First-principles data

Within B2GP-PLYP-D3(BJ)//ωB97X-D3(BJ), the gas-phase dissociative ionization e⁻ + CoCp(CO)(NCMe) → CoCp(CO) + MeCN⁺ + 2 e⁻ (NCMe: acetonitrile) (remark: not checked against measurements; the double hybrid and the other functionals disagree; a ground state's spin is unsure) is found to have a thermochemical threshold energy at 0 K of 13.32 eV. atomic fluorine adsorbed on platinum (111) was studied in optB88-vdW//rev-vdW-DF2 (remark: the same calculation in rev-vdW-DF2 missed its lab check), where its adsorption energy (negative if bound) equals -3.08 eV and its formation energy (against HF(g) and H2(g)) equals 0.72 eV. Within DD-PBE0, a single Cl-for-O substitution in an amorphous oxide with cation composition In:Ga:Zn = 1:1:2 (fourfold O site in the pristine host, with Zn at 1.97 Å and In at 2.12, 2.17 and 2.30 Å) (remark: a learned potential made the glass; not checked against measurements; one site in one model; includes a lasting rearrangement of the glass) is found to have a Fermi level, counted upwards from the conduction band minimum, at which the ion takes two electrons and parts into a neutral O vacancy and a distant ion (charge +1) of -0.21 eV. An F atom (in F4Mo; bonded to Mo) of reacted MoF6 (split into F4Mo (on Al) and 2 × F (on Al)) on bare Al(111) (coverage 0.91 per nm²) was studied in PBEsol ΔSCF on r2SCAN+rVV10 geometries (remark: its lab check passed, but had no case like this; other products may be lower), where its core-level F 1s binding energy (from the Fermi level, calibrated to one measured line) equals 683.84 eV. Within DLPNO-CCSD(T)/CBS//B3LYP-D4 plus ωB97M-V/SMD solvation, the cleavage of the Si–Si bond in the Si cluster model SiH$_2$(SiH$_3$)-SiH$_3$ by aqueous OH⁻ (2 additional explicit H₂O, etchant at 1 mol L⁻¹, associative reaction path) (remark: this method missed its lab check; the change with temperature is unreliable) is found to have a log10 of the Eyring rate per bond in s⁻¹ (80 °C, 1 mol/L of etchant) of 5.2. Within DD-PBE0 on HSE06 geometries, Pd on Zr's site in monoclinic ZrO2 [P21/c] (charge -1, spin 1/2, about C1 symmetry, nucleus: O with 1 Pd at 1.97 Å and 2 Zr at 2.03 to 2.13 Å, 1.97 Å from the atom with the most spin) is found to have an isotropic ¹⁷O hyperfine coupling a of -13.0 MHz, an axial ¹⁷O hyperfine coupling b (A∥ = a + 2b) of -3.57 MHz, a quadrupole coupling eQVzz/h of ¹⁷O of -5.88 MHz and a net spin on the atom (in its Voronoi cell) of 0.018 electrons. Within DFT (r2SCAN), mode I cleavage on (111) in RuTi [Pm-3m, No. 221] (cleaved between atomic layers 0.89 Å apart, one surface Ti-terminated and the other Ru-terminated) (remark: r2SCAN probably overstates the clean faces' magnetism) is found to have a largest atomic magnetic moment (at a rigid opening of 2.6 Å) of 0.20 μB, a largest atomic magnetic moment (at a rigid opening of 3.6 Å) of 0.18 μB and a largest atomic magnetic moment (rigidly separated, far apart) of 0.24 μB. Within DFT (LDA), polar orthorhombic HfO$_2$ (space group Pca2_1) with 6.25% of the cations replaced by Mg and 6.25% by W (unstressed, disorder represented by a single Hf$_{28}$Mg$_2$W$_2$O$_{64}$ quasirandom cell) (remark: not checked against measurements) is found to have a Hill bulk modulus of 221 GPa and a Hill shear modulus of 112 GPa. A Ga atom (bonded to 4 O; 3.98 Å from the defect) at an O vacancy with one H 3.4 Å away (charge -1; as H on metal; the missing O was bonded to 2 In, 1 Ga and 1 Zn; the metals nearest to the vacant site are In at 1.9 Å, In at 1.9 Å, In at 2.5 Å, Zn at 2.5 Å and Ga at 3.3 Å) in amorphous In-Ga-Zn oxide (In:Ga:Zn = 3:1:1) was studied in DFT (r2SCAN) (remark: such values missed their lab check; a learned potential made the glass; metals trap two of the electrons, and in HSE06 such forms are almost never as stable as charge +1; the sign means little, as η is near 1), where its quadrupole coupling C_Q of ⁷¹Ga equals 10.4 MHz and its field-gradient asymmetry η equals 0.95. Mg on Hf's site next to Ta on Hf's site in monoclinic HfO2 [P21/c] (charge -1, atom: Ta with 7 O at 1.90 to 2.24 Å, part of the defect) was studied in PBEsol ΔSCF on r2SCAN geometries (remark: such values missed their lab check, which had only other elements; the frozen core may make Ta's shifts 10 to 20% too large), where its core-level Ta 4f binding-energy shift (relative to Ta on Hf's site at charge +1) equals -0.57 eV. Within LAK on r2SCAN geometries, a Zn atom (bonded to 4 O at 1.97 to 2.09 Å) in amorphous In-Zn oxide (In:Zn = 5:1) (defect-free, quenched sample 3) (remark: such values missed their lab check; a learned potential made the glass) is found to have a quadrupole coupling C_Q of ⁶⁷Zn of -22.1 MHz. Within harmonic transition-state theory on optB88-vdW//rev-vdW-DF2, the surface reaction SiCl$_4$* → SiCl$_3$* + Cl* on silicon-terminated NbSi$_2$(10-12) precovered with 3.3 N(CH$_3$)$_2$/nm² (slab area 1.53 × 10⁻¹⁴ cm² per cell) (remark: the same calculation in rev-vdW-DF2 missed its lab check on clean surfaces' barriers; the search may have missed a lower arrangement of the layer; may be too fast, as any rise to the separated fragments isn't counted) is found to have a log10 of the forward rate constant in s⁻¹ (200 °C) of 2.5, a log10 of the forward rate constant in s⁻¹ (300 °C) of 4.2, a log10 of the forward rate constant in s⁻¹ (400 °C) of 5.3 and a log10 of the reaction probability per collision from the gas (300 °C, if the layer doesn't block it) of -6.4. Pd on C's site in C [Fd-3m] (charge +2) was studied in DFT (r2SCAN) (remark: such values missed their lab check; one k-point can split like atoms by about 0.3 eV), where its initial-state C 1s binding-energy shift from the perfect crystal (mean over 2 atoms 1.8 Å from the defect's centre) equals 2.12 eV, its initial-state C 1s binding-energy shift from the perfect crystal (mean over 2 atoms 1.9 Å from the defect's centre) equals 2.13 eV and its initial-state C 1s binding-energy shift from the perfect crystal (mean over 11 atoms 2.6 Å from the defect's centre) equals 1.77 eV. Within optB88-vdW//rev-vdW-DF2, the reaction Si3H8* + F* → SiH3SiH2SiH2* + HF* on Si-terminated MnP-type RhSi(011) (axes b < a < c) precovered with 10.1 F per nm² (1.58 nm² cell) (remark: the same calculation in rev-vdW-DF2 missed its lab check on clean surfaces' barriers; the layer has a lower arrangement that the search missed; the surface itself rearranges; the layer rearranges into a lower form than its reference; may include a further rebuilding of the surface; only an estimate, as no saddle converged; it binds differently on the clean surface; the clean surface's value is doubtful) is found to have an energy of the transition state less that on the clean surface, both relative to the gas of 1.40 eV. Cl on O's site next to Ge on Al's site in α-Al2O3 [R-3c] (charge +1, spin 1/2, about C1 symmetry, nucleus: O with 3 Al at 1.86 to 1.98 Å and 1 Ge at 1.95 Å, 1.95 Å from the atom with the most spin) was studied in hybrid DFT (HSE06) (remark: this charge is never the stable one), where its isotropic ¹⁷O hyperfine coupling a equals -113 MHz, its axial ¹⁷O hyperfine coupling b (A∥ = a + 2b) equals -19.8 MHz, its net spin on the atom (in its Voronoi cell) equals 0.116 electrons, its net s spin on the atom (in its PAW sphere) equals 0.013 electrons and its net p spin on the atom (in its PAW sphere) equals 0.094 electrons. A Zn atom (bonded to 4 O; 3.35 Å from the defect) at interstitial H (charge -1; as a hydroxyl; nearest metals Ga at 2.4 Å, Zn at 2.7 Å, Ga at 2.8 Å, Ga at 3.0 Å and Ga at 3.0 Å) in amorphous oxide of Ga and Zn in the atomic ratio 2:1 was studied in HSE06 on r2SCAN geometries (remark: such values missed their lab check; a learned potential made the glass; metals trap two of the electrons; the sign means little, as η is near 1), where its quadrupole coupling C_Q of ⁶⁷Zn equals 16.9 MHz. Within RPBE ΔSCF on r2SCAN+rVV10 geometries, a surface Ti atom (bonded to 5 N, and to C of the adsorbate; 0.1 Å above the adsorbate-free surface's top heavy atom) beside the adsorbed product of the step AlMe2(OiPr) → AlMe(OiPr)* + Me* on clean TiN(100) (adsorbed at an areal density of 0.86/nm²) (remark: its lab check passed, but had no case like this; the program warned about the relaxation's electronic state; the product may have lower forms) is found to have a core-level Ti 2p3/2 binding-energy shift (relative to the substrate's own line) of 0.22 eV. Within hybrid DFT (HSE06), Sn on Te's site in Mg3CdTe4 [P-43m] (an ordered alloy, with the pure elements as reservoirs) (remark: not checked against measurements) is found to have a formation energy with Fermi level in mid gap of 3.76 eV, a most stable charge with Fermi level in mid gap of 0.00 e, a formation energy with Fermi level at valence band top (charge +4) of 0.84 eV, a formation energy with Fermi level at valence band top (charge +2) of 1.76 eV, a formation energy with Fermi level at valence band top (charge 0) of 3.76 eV and a formation energy with Fermi level at valence band top (charge -1) of 5.46 eV. Within r2SCAN with a full core hole, an O atom (neighbours Ga at 1.82 Å (which has 4 O), Zn at 1.89 Å (3 O), Ga at 1.91 Å (4 O); 2.81 Å from the defect) at an O vacancy (charge 0; the missing O was bonded to 2 Ga and 1 Zn; nearest metals Zn at 1.4 Å, Ga at 1.7 Å, Ga at 3.0 Å, Ga at 3.1 Å and Ga at 3.4 Å) in amorphous oxide of Ga and Zn in the atomic ratio 1:1 (broadening = 1 eV, energy calibrated to expt. ZnO peak) (remark: such values missed their lab check; a learned potential made the glass) is found to have an onset of the O K-edge absorption (where the cross-section reaches 0.25 Mb) of 532.57 eV, a centroid of the O K-edge absorption (over 528 to 548 eV) of 538.81 eV, a peak energy of the O K-edge absorption (1st of 4 peaks) of 534.1 eV, a peak energy of the O K-edge absorption (2nd of 4 peaks) of 535.6 eV, a peak energy of the O K-edge absorption (3rd of 4 peaks) of 538.5 eV and a peak energy of the O K-edge absorption (4th of 4 peaks) of 545.9 eV. The point defect W$_{Si}$ in 3C-carborundum [F-43m, No. 216] (net spin moment: 1 μB for charge +1, 2 μB for charge 0) was studied in DD-r2SCAN (remark: such barriers missed their lab check, and real ones can be far lower), where its classical capture barrier from the configuration-coordinate curves (electron capture at charge +1) equals 0.19 eV, its Marcus capture barrier (electron capture at charge +1) equals 0.17 eV, its classical capture barrier from the configuration-coordinate curves (hole capture at charge 0) equals 1.76 eV and its Marcus capture barrier (hole capture at charge 0) equals 1.75 eV. An ordered monolayer of the silanetriol C11H27NO3Si (O-H* + R-Si(OH)3 → O-Si(OH)2R* + H2O, R = 11-aminoundecyl) on α-quartz SiO$_2$(0001) slab with a geminal hydroxyl coverage of 9.7 OH/nm² (coverage 4.87 molecules nm⁻², 1 per surface cell) was studied in rev-vdW-DF2 (remark: this kind of calculation missed its lab check; such tilts were far too large; the silanes aren't cross-linked; includes a rearrangement of the surface), where its tilt of the tails from the surface normal equals 37 degrees. Within PBEsol on r2SCAN geometries, Re migration by the interstitial mechanism in NbB2 [P6/mmm] (remark: not checked against measurements) is found to have a migration barrier (within the (001) plane) of 2.91 eV, a upper bound on the migration barrier (in all three dimensions) of 3.54 eV, a solution energy at the highest saddle (against bulk Re) of 11.84 eV, an energy of the true interstitial above the lowest form, where it takes a host atom's site of 3.12 eV and a migration barrier as a true interstitial, never resting on a host atom's site of -0.02 eV. Within LDA on r2SCAN+rVV10 geometries, a free-standing (001) film of 6 cation layers cut from polar orthorhombic (Pca21) Hf0.5Zr0.5O2 (polar axis c, Hf and Zr in alternate planes, 1×2 cell, with 2 × (OH⁻ added on the positive face and H⁺ added on the negative face), doped with 1 Mg for Hf and 1 O vacancy per 53 Å² cell, dopants in the outermost cation layer at the polarization's negative face) (remark: not checked against measurements; includes a lasting rearrangement of the host; sensitive to the arrangement of H) is found to have a change on doping in the vacuum-level step (polarization's positive face minus polarization's negative face) of 0.06 eV. the aqueous HF etch reaction that breaks the In-O bond of [In(OH)$_3$-OSi(OH)$_3$]⁻ (In-silicate model cluster) (pathway with the entering group first bound to the metal, at 1 M etchant with 3 more explicit waters) was studied in LC-ωPBE-D3(BJ)/SMD//B3LYP-D4 (remark: this method missed its lab check; includes the metal's uptake of water; the metal may hold too few waters; forms with a further bridge, which can be much lower, were left out), where its Gibbs energy of the product complex relative to the separated reactants (25 °C) equals -19.8 kJ/mol.